Calculated properties

orthorhombic gallium in Cmce, neutral v_Ga defect, 32-atom cell by optB88-vdW -> D(E) averaged from about 0.4 eV below to about 0.4 eV above EF 0.317 states/eV per atom
KIn2Ga2 in I4/mmm, Al substituting for Ga, 25% Al by GGA-PBEsol -> D(E) averaged from about 0.4 eV below to about 0.4 eV above EF 0.314 states/eV per atom
L12 PdCu3, Zn_Pd defect, 1 in 8 by WC -> D(E) averaged from about 0.4 eV below to about 0.4 eV above EF 0.326 states/eV per atom
monoclinic ordered Ni2Ge0.25Si0.75 in Pm, Au_Ni defect (site 7 of 8), 6.25% Au by GGA-PBE -> D(E) averaged from about 0.4 eV below to about 0.4 eV above EF 0.443 states/eV per atom